formula & case & functional & remark & ⁹¹Zr Fermi contact term A_iso [MHz] \\
\hline
baddeleyite (ZrO2) & substitutional cobalt on the zirconium site, charge -1, spin 2, about C1 symmetry, nucleus: Zr with 7 O at 2.05 to 2.29 Å, 3.82 Å from the atom with the most spin & r²SCAN on HSE06 geometries & hardly checked against measurements for such a metal; the isotropic part is numerically unsure by about 3 MHz; the isotropic part lacks core polarization; in a test radical the isotropic part was over 25% off the all-electron value & -5.16 \\